* Zn3WN4 (Pmn21), V_W^×, at the W-rich extreme: r²SCAN+rVV10 formation enthalpy 7.49 eV